Simulation summary

Formula & Symmetry & Functional & Volume [Å³/atom] \\
\hline
Bi₂ScTe₄ & R-3m, no. 166 & rVV10 & 33.5 \\
AgBr₇Cs₂ & I4/mmm, no. 139 & MS1 & 39.3 \\
Ga₃HgIr₄ & P4/mmm, no. 123 & SCAN+rVV10 & 14.3 \\
CrN₄Zr₃ & R-3m, no. 166 & SevenNet-0 (machine-learned potential) & 11.3 \\